HfGeTe4 (Cmc2_1), (110)-oriented surface, 3.8 Å thick film
functional: DFT-PBE
conduction band minimum below the vacuum level: 3.77 eV

Sn2PtS4Se2, nanosheet
functional: DFT-PBE
ionization energy: 6.27 eV